## Cl-covered Si(001)-2×1, reaction Si2H6(g) + Cl* → SiH3* + SiH3Cl(g) (exchange with a surface group; the two bonds swap partners) at a surface Ge atom next to Si, 2.36 nm² cell
transition-state theory on RPBE//r2SCAN+rVV10 results
remark: not checked against measurements
common logarithm of the barrier-crossing frequency per free site, in s⁻¹, from the gas at 1 Torr and 400 °C: -22.3
common logarithm of the barrier-crossing frequency per free site, in s⁻¹, from the gas at 1 Torr and 600 °C: -16.8
common logarithm of the barrier-crossing frequency per free site, in s⁻¹, from the gas at 1 Torr and 800 °C: -13.4
common logarithm of the barrier-crossing frequency per free site, in s⁻¹, from the gas at 1 Torr and 1000 °C: -11.0

## a-InGaZnO4 surface with an areal OH density of 6.9 × 10¹⁴ cm⁻², reaction O-GaCl2* + H2O → O-GaCl(OH)* + HCl (co-reactant's ligand exchange; following O-H* + GaCl3 → O-GaCl2* + HCl; the grafted Ga is bonded to one O and one OH of the surface), calculated in a cell of 1.16 square nanometers
transition-state theory on r2SCAN+rVV10 results
remark: this method missed its lab check on barriers; one patch of a glass that a learned potential made; the barrier may be largely the molecule's release from another site; the products lie above the transition state
common logarithm of the reaction rate in s⁻¹ per open site under 1 Torr of reactant gas at 200 °C: 0.7
common logarithm of the reaction rate in s⁻¹ per open site under 1 Torr of reactant gas at 300 °C: 1.0
common logarithm of the reaction rate in s⁻¹ per open site under 1 Torr of reactant gas at 400 °C: 1.2
lg(k/s⁻¹) for passage over the barrier from the adsorbed state at 100 °C: -1.1
lg(k/s⁻¹) for passage over the barrier from the adsorbed state at 200 °C: 2.0
lg(k/s⁻¹) for passage over the barrier from the adsorbed state at 300 °C: 4.0

## Si(100)-(2×1), with one OH and one H on each dimer, and every OH on the same side of the row, etch step (*Si)2(*SiH)Si(OH) + HCl(g) → (*Si)2SiCl(OH) + *SiH2 (HCl breaking the Si-Si dimer bond), 1.18 nm² cell
transition-state theory on r2SCAN+rVV10 results
remark: this method missed its lab check on barriers
log10 of the gas-surface reaction rate per open site in s⁻¹ at 1 Torr and 25 °C, gas phase as the initial state: -5.1
log10 of the gas-surface reaction rate per open site in s⁻¹ at 1 Torr and 250 °C, gas phase as the initial state: -1.9
log10 of the gas-surface reaction rate per open site in s⁻¹ at 1 Torr and 600 °C, gas phase as the initial state: 0.0
lg(k/s⁻¹) at 25 °C, reactant already adsorbed: -3.1
lg(k/s⁻¹) at 250 °C, reactant already adsorbed: 3.7
lg(k/s⁻¹) at 600 °C, reactant already adsorbed: 7.3

## otherwise H-covered Ge(001) with a (2×1) reconstruction, reaction PH3(g) → PH2* + H* (dissociative adsorption) at the two atoms of one dimer (bare Ge and bare Ge), cell cross-section 2.56 nm² parallel to the surface
transition-state theory on rev-vdW-DF2//r2SCAN+rVV10 results
remark: r2SCAN+rVV10 missed its lab check on barriers
common logarithm of the barrier-crossing frequency per free site, in s⁻¹, from the gas at 1 Torr and 300 °C: 1.9
common logarithm of the barrier-crossing frequency per free site, in s⁻¹, from the gas at 1 Torr and 400 °C: 1.9
common logarithm of the barrier-crossing frequency per free site, in s⁻¹, from the gas at 1 Torr and 500 °C: 2.0
common logarithm of the rate constant in s⁻¹ for the adsorbed reactant to cross the barrier at 300 °C: 5.6
common logarithm of the rate constant in s⁻¹ for the adsorbed reactant to cross the barrier at 400 °C: 6.6
common logarithm of the rate constant in s⁻¹ for the adsorbed reactant to cross the barrier at 500 °C: 7.3

## a-SiO2 with 4.1 surface OH sites per nm², etch step (*O)3SiCl + Cl2(g) → (*O)2SiCl2 + *OCl (Cl2 breaking the Si-O back bond), at the Si atom initially coordinated to three O at 1.61, 1.63 and 1.64 Å and one Cl at 2.01 Å, breaking the 1.64 Å bond, 1.45 nm² supercell
transition-state theory on RPBE//r2SCAN+rVV10 results
remark: r2SCAN+rVV10 missed its lab check on barriers; a lower path may exist; one patch of a glass that a learned potential made; one site of one small amorphous model; the surface is metastable, as it has a lower form
log10 of the elementary-step rate per free surface site in s⁻¹ from the gas at p = 1 Torr and T = 25 °C: -45.3
log10 of the elementary-step rate per free surface site in s⁻¹ from the gas at p = 1 Torr and T = 250 °C: -24.8
log10 of the elementary-step rate per free surface site in s⁻¹ from the gas at p = 1 Torr and T = 600 °C: -13.7

## 4H-SiC(0001):H (1 H per top Si), etch step (*C)2SiH2 + H(g) → (*C)SiH3 + *C• (H• breaking the Si-C back bond, from the Si side; once the site has reacted with 1 H2), computational cell spanning 0.98 nm² in the surface plane
transition-state theory on rev-vdW-DF2//r2SCAN+rVV10 results
remark: r2SCAN+rVV10 missed its lab check on barriers; a lower path may exist; on the hexagonally stacked one of this polytype's two terraces; semilocal DFT tends to lower or remove radicals' barriers
log10 of the elementary-step rate per free surface site in s⁻¹ from the gas at p = 1 Torr and T = 25 °C: 5.4
log10 of the elementary-step rate per free surface site in s⁻¹ from the gas at p = 1 Torr and T = 250 °C: 5.3
log10 of the elementary-step rate per free surface site in s⁻¹ from the gas at p = 1 Torr and T = 600 °C: 5.4

## W(110), with half a layer of O in threefold hollows (2×1), etch step *W + *OH + HF(g) → *W-F + H2O(g) (HF turning OH into H2O; once the site has reacted with 1 HF), simulation cell with a 1.13 nm² cross-section parallel to the surface
transition-state theory on rev-vdW-DF2//r2SCAN+rVV10 results
remark: not checked against measurements; the products lie above the transition state
log10 of the gas-surface reaction rate per open site in s⁻¹ at 1 Torr and 25 °C, gas phase as the initial state: 4.2
log10 of the gas-surface reaction rate per open site in s⁻¹ at 1 Torr and 250 °C, gas phase as the initial state: 3.7
log10 of the gas-surface reaction rate per open site in s⁻¹ at 1 Torr and 600 °C, gas phase as the initial state: 3.5
lg(k/s⁻¹) at 25 °C, reactant already adsorbed: 5.6
lg(k/s⁻¹) at 250 °C, reactant already adsorbed: 8.8
lg(k/s⁻¹) at 600 °C, reactant already adsorbed: 10.6

## β-Si3N4(0001) with 6.0 NH2 and 6.0 NH per nm², etch step (*N)2(*NH)SiF + FNO(g) → (*N)2SiF2 + *NH(NO) (FNO breaking the Si-N back bond (to *NH)), 1.50 nm² cell
transition-state theory on RPBE//r2SCAN+rVV10 results
remark: r2SCAN+rVV10 missed its lab check on barriers; a lower path may exist
log10 of the gas-surface reaction rate per open site in s⁻¹ at 1 Torr and 25 °C, gas phase as the initial state: -37.7
log10 of the gas-surface reaction rate per open site in s⁻¹ at 1 Torr and 250 °C, gas phase as the initial state: -21.5
log10 of the gas-surface reaction rate per open site in s⁻¹ at 1 Torr and 600 °C, gas phase as the initial state: -12.7

## hydroxylated monoclinic ZrO2(-111), with 4.5 bridging OH per nm², reaction O-H* + InMe3 → O-InMe2* + CH4 (first ligand exchange), calculated in a cell of 1.33 square nanometers
transition-state theory on rev-vdW-DF2//r2SCAN+rVV10 results
remark: r2SCAN+rVV10 missed its lab check on barriers
common logarithm of the reaction rate in s⁻¹ per open site under 1 Torr of reactant gas at 300 °C: 3.8
common logarithm of the reaction rate in s⁻¹ per open site under 1 Torr of reactant gas at 400 °C: 3.3
lg(k/s⁻¹) for passage over the barrier from the adsorbed state at 100 °C: 6.1
lg(k/s⁻¹) for passage over the barrier from the adsorbed state at 200 °C: 7.6
lg(k/s⁻¹) for passage over the barrier from the adsorbed state at 300 °C: 8.6
lg(k/s⁻¹) for passage over the barrier from the adsorbed state at 400 °C: 9.3

## HfF4 (100) surface, ligand transfer F* + SiHCl(CH3)2 → Cl* + SiHF(CH3)2, which hands Cl to a top Hf atom (originally bonded to 6 F), simulation cell with a 1.52 nm² cross-section parallel to the surface
transition-state theory on RPBE//r2SCAN+rVV10 results
remark: r2SCAN+rVV10 missed its lab check on barriers
log10 of the gas-surface reaction rate per open site in s⁻¹ at 1 Torr and 150 °C, gas phase as the initial state: -13.0
log10 of the gas-surface reaction rate per open site in s⁻¹ at 1 Torr and 250 °C, gas phase as the initial state: -10.5
log10 of the gas-surface reaction rate per open site in s⁻¹ at 1 Torr and 350 °C, gas phase as the initial state: -8.8

## fluorinated wurtzite ZnO(10-10), with 11.9 F per nm², ligand transfer F* + GeCl4 → Cl* + GeFCl3, which hands Cl to a top Zn atom (originally bonded to 4 F and 1 O), 1.34 nm² cell
transition-state theory on HSE06-D3(BJ)//r2SCAN+rVV10 results
remark: r2SCAN+rVV10 missed its lab check on barriers; the surface is metastable, as it has a lower form
log10 of the gas-surface reaction rate per open site in s⁻¹ at 1 Torr and 150 °C, gas phase as the initial state: 0.2
log10 of the gas-surface reaction rate per open site in s⁻¹ at 1 Torr and 250 °C, gas phase as the initial state: 0.4
log10 of the gas-surface reaction rate per open site in s⁻¹ at 1 Torr and 350 °C, gas phase as the initial state: 0.5
lg(k/s⁻¹) at 150 °C, reactant already adsorbed: 5.1
lg(k/s⁻¹) at 250 °C, reactant already adsorbed: 6.4
lg(k/s⁻¹) at 350 °C, reactant already adsorbed: 7.3

## hydroxylated α-Al2O3 substrate, (0001) face, bridging OH site density 15.3 nm⁻², reaction O-Hf(NEtMe)3* + H2O → O-Hf(NEtMe)2(OH)* + HNEtMe (co-reactant's ligand exchange; following O-H* + Hf(NEtMe)4 → O-Hf(NEtMe)3* + HNEtMe; the grafted Hf is bonded to one O and two OH of the surface), cell cross-section 1.37 nm² parallel to the surface
transition-state theory on RPBE//r2SCAN+rVV10 results
remark: r2SCAN+rVV10 missed its lab check on barriers
common logarithm of the barrier-crossing frequency per free site, in s⁻¹, from the gas at 1 Torr and 100 °C: -6.8
common logarithm of the barrier-crossing frequency per free site, in s⁻¹, from the gas at 1 Torr and 200 °C: -4.8
common logarithm of the barrier-crossing frequency per free site, in s⁻¹, from the gas at 1 Torr and 300 °C: -3.5
common logarithm of the barrier-crossing frequency per free site, in s⁻¹, from the gas at 1 Torr and 400 °C: -2.5
common logarithm of the rate constant in s⁻¹ for the adsorbed reactant to cross the barrier at 100 °C: 1.3
common logarithm of the rate constant in s⁻¹ for the adsorbed reactant to cross the barrier at 200 °C: 3.8